{"formula": "silver gold iodide AgAuI2", "sg": "Ibam, No. 72", "xc": "HSEsol", "remark": "without LO-TO splitting", "maximum zone-center phonon frequency (no LO-TO splitting) [cm-1]": 192}
{"formula": "silicon ditelluride", "sg": "I-42d, No. 122", "case": "temperature: 900, bands: hse06, carriers: electrons, doping: 19", "xc": "AMSET without the carriers' screening of phonons (r²SCAN's bands fitted to HSE06's, with spin-orbit coupling)", "μe (AMSET, 900 K) [cm2/V·s]": 21, "second-best-axis μn at 900 K computed with AMSET [cm2/V·s]": 17, "Fröhlich scattering fraction for electrons in the impurity-free crystal at 900 K [%]": 97, "polar optical phonon scattering rate of electrons in the pure crystal at 900 K [per ps]": 123.2, "electron mobility at n = 10¹⁹ cm⁻³ and 900 K (AMSET) [cm2/V·s]": 18, "n-type electrical conductivity from AMSET at a carrier density of 10¹⁹ cm⁻³ and T = 900 K [S/cm]": 28}
{"formula": "Sc25Pt4Au21Sn21Sb4", "sg": "R3m", "xc": "r²SCAN+rVV10", "E-modulus [GPa]": 137}
{"formula": "Cs4FeRuO6", "sg": "P-1", "xc": "r²SCAN+U", "formation energy from the elements [eV atom⁻¹]": -1.58}
{"formula": "nickel(II) sulfide", "sg": "F-43m, No. 216", "xc": "DFT (r2SCAN)", "formation energy from the elements [eV atom⁻¹]": -0.41, "measured": "NiS (millerite, R3m): formation enthalpy = -82 kJ/mol, or -0.425 eV/atom (298.15 K)"}
{"formula": "zinc platinum oxide ZnPt2O5", "sg": "Cc, No. 9", "xc": "DFT (r2SCAN)", "r2SCAN-BTE phonon thermal conductivity at 300 K, maximised over all directions [W/m·K]": 14.66}
{"formula": "RuAl2 intermetallic", "sg": "I4/mmm, No. 139", "xc": "DFT (r2SCAN)", "formation energy from the elements [eV atom⁻¹]": -0.75}
{"formula": "η-carbide-type Ti4Cu2O", "xc": "DFT (r2SCAN)", "remark": "the magnetic order is undecided", "net magnetic moment μ [μ_B/atom]": 0.32}
{"formula": "aluminum thiophosphate", "sg": "P-42c, No. 112", "xc": "r²SCAN+rVV10", "net magnetic moment μ [μ_B/atom]": 0.00}
{"formula": "TiPdPb intermetallic", "sg": "Fmm2, No. 42", "case": "(120) facet", "xc": "DFT (r2SCAN)", "remark": "may be polar", "surface formation energy [J/m2]": 1.36}
{"formula": "Hg2O", "sg": "Cm", "xc": "r²SCAN+D4", "volume per atom [Å³ per atom]": 19.2}
{"formula": "barium nickel oxide Ba4NiO6", "sg": "R-3c, No. 167", "case": "temperature: 300", "xc": "Boltzmann equation in PET-MAD, on a structure that the potential relaxed and DFT didn't", "average phonon thermal conductivity at 300 K from Boltzmann transport with an ML potential [W/m·K]": 2.14, "lattice thermal conductivity along the most conductive direction at 300 K from the Boltzmann transport equation with a machine-learned potential [W/m·K]": 2.26, "min. principal κL (300 K, BTE, MLIP) [W/m·K]": 2.08, "κL anisotropy (max/min) at 300 K from the phonon BTE with an ML potential": 1.09, "isotopically pure mean κL at 300 K (MLIP, BTE) [W/m·K]": 2.14, "mode-averaged relative phonon linewidth ⟨Γ/ω⟩ (MLFF + BTE, 300 K) [%]": 3.38}
{"formula": "Al2GeO5", "sg": "Pnma, No. 62", "xc": "DFT (r2SCAN)", "density [g/cm^3]": 3.91, "energy above the convex hull of competing phases [meV atom⁻¹]": 31, "cohesive energy per atom [eV atom⁻¹]": 5.89}
{"formula": "RhBO3", "sg": "P6322, No. 182", "xc": "DFT (r2SCAN)", "density [g/cm^3]": 5.87, "energy above the convex hull of competing phases [meV atom⁻¹]": 87, "cohesive energy per atom [eV atom⁻¹]": 5.70}
{"formula": "LaZnSi", "sg": "P-6m2", "xc": "DFT (PBEsol)", "volume per atom [Å³ per atom]": 21.8}
{"formula": "vanadium(V) oxyfluoride", "sg": "P-421m, No. 113", "xc": "the Bethe-Salpeter equation for an X-ray absorption spectrum (on r²SCAN's bands)", "X-ray absorption cross section at the first maximum of the oxygen K edge from the Bethe–Salpeter equation [Mb]": 4.79}